Formula; Space group; Case; Method; Remark; Result
4H-SiC; -; C_i, spin state with total moment 1 μB for defect charge +1 and 2 μB for defect charge 0; HISS; "the spin is unsure; from an extrapolated curve; such barriers missed their lab check, and real ones can be far lower"; ΔE_b for electron capture, q = +1 (classical, from potential energy curves along the configuration coordinate) 1.03 eV
monoclinic HfO2; P21/c; interstitial B, net spin 1 μB at charge -2 and 0 μB at charge -3, in a metastable form at charge -3; r2SCAN; "one charge is never the lowest (negative U); such barriers missed their lab check, and real ones can be far lower"; "ΔE_b for electron capture, q = -2 (classical, from potential energy curves along the configuration coordinate) 0.05 eV; Marcus activation energy for electron capture by the defect in charge state -2 0.05 eV"
monoclinic Ga2O3; -; Cr_Ga, gallium site having 4 oxygen neighbours, mean distance 1.84 Å, excess of spin-up over spin-down worth 0 μB at charge +3 and 1 μB at charge +2; r2SCAN; "a lower electronic state was found; one charge would lose its carrier to a band; from an extrapolated curve; such barriers missed their lab check, and real ones can be far lower"; ΔE_b for electron capture, q = +3 (classical, from potential energy curves along the configuration coordinate) 1.05 eV
GaN; -; Sb_N, spin state with total moment 1 μB for defect charge +1 and 0 μB for defect charge 0; HISS; such barriers missed their lab check, and real ones can be far lower; "ΔE_b for electron capture, q = +1 (classical, from potential energy curves along the configuration coordinate) 1.89 eV; Marcus activation energy for electron capture by the defect in charge state +1 2.32 eV; Marcus barrier for hole capture in charge state 0 0.19 eV"
InGaZnO4; P2/m; Zn on In's site, with its cations ordered, on the In site with 6 O neighbours at a mean 2.19 Å, net spin 1 μB at charge 0 and 0 μB at charge -1, in a metastable form at charge -1; DD-r2SCAN; "the carrier changes its orbital on the way; such barriers missed their lab check, and real ones can be far lower"; "ΔE_b for electron capture, q = 0 (classical, from potential energy curves along the configuration coordinate) 0.58 eV; Marcus activation energy for electron capture by the defect in charge state 0 1.00 eV; Marcus barrier for hole capture in charge state -1 0.00 eV"
beta-Si3N4; P63/m; Re on Si's site, net spin 0 μB at charge -3 and 1 μB at charge -4; DD-r2SCAN; "one charge is never the lowest (negative U); an unsure charge correction; such barriers missed their lab check, and real ones can be far lower"; "ΔE_b for electron capture, q = -3 (classical, from potential energy curves along the configuration coordinate) 0.03 eV; Marcus activation energy for electron capture by the defect in charge state -3 0.01 eV"
alpha-quartz SiO2; No. 154; Pd_Si, overall spin moment 2 μB when the defect charge is 0, 1 μB when it is -1, metastable arrangement when it is 0; HSE06; "a lower state was found; such barriers missed their lab check, and real ones can be far lower"; "classical barrier for hole capture at charge state -1 (configuration-coordinate diagram) 1.13 eV; Marcus barrier for hole capture in charge state -1 0.75 eV"
Si; -; In_Si–Au_Si center, spin state with total moment 2 μB for defect charge 0 and 1 μB for defect charge -1; HSE06; "the spin is unsure; from an extrapolated curve; such barriers missed their lab check, and real ones can be far lower"; ΔE_b for electron capture, q = 0 (classical, from potential energy curves along the configuration coordinate) 0.26 eV
bixbyite In2O3; Ia-3; Cr on In's site, on the In site with 6 O neighbours at a mean 2.19 Å, net spin 2 μB at charge +1 and 3 μB at charge 0, in a metastable form at charge 0; DD-r2SCAN; "the host also self-traps holes; such barriers missed their lab check, and real ones can be far lower"; "classical barrier for hole capture at charge state 0 (configuration-coordinate diagram) 0.12 eV; Marcus barrier for hole capture in charge state 0 0.07 eV"
monoclinic ZrO2; No. 14; S_O, O site surrounded by 3 Zr atoms averaging 2.09 Å away, m_tot(q = +5) = 1 μB, m_tot(q = +4) = 0 μB, q = +4 not in its ground-state configuration; r2SCAN; "it has rearranged away from the named sites; one charge is never the lowest (negative U); an unsure charge correction; one charge would lose its carrier to a band; the host also self-traps holes; such barriers missed their lab check, and real ones can be far lower"; classical barrier for hole capture at charge state +4 (configuration-coordinate diagram) 0.29 eV